DFT results

We ran PET-OMat-S (machine-learned potential) on ZnMn₂C (R-3m, no. 166) and found that its ΔH_f is -0.10 eV/atom.

We ran DFT (PBEsol) on SnGe₄Se₅ (Immm, no. 71) (-2% uniaxial strain along [001]) and found that its atomic volume is 22.3 Å3/atom.

When ZnCu₂Ti (P4/mmm, no. 123) is calculated with DFT (PBEsol), the density of states N(E) averaged over approximately E_F ± 0.4 eV is 0.754 states/eV per atom.

We ran AM05 on NaO2I (C2/c) (remark: doubtful: it includes the strain energy of another functional's geometry) and found that its ΔH_f is -0.75 eV/atom.

We ran DFT (PBEsol) on Mn₇Ir (Fm-3m, no. 225) (-1% uniaxial strain along [001]) and found that its atomic volume is 10.9 Å3/atom.

We ran hybrid DFT (HSE06) on HfLaSbO₆ (P312, no. 149) (+0.5% biaxial strain in the (11-20) plane) and found that its computed band-gap energy is 5.21 eV.

When Li3NbS2Se2 (Cmm2) (+0.8% biaxial strain in the (100) plane) is calculated with hybrid DFT (HSE06), the computed E_g (direct) is 3.759 eV.

When Sc₅C₃N (P6₃mc, no. 186) is calculated with hybrid DFT (HSE06), the computed E_g (direct) is 0.635 eV.